With r2SCAN, we obtain for Ti3V2Al (Cmmm, No. 65) (remark: doubtful: the cell and its end members may not have kept one structure) a mixing enthalpy with respect to Cmmm V5Al and Cmmm Ti5Al of 64.44 meV per atom.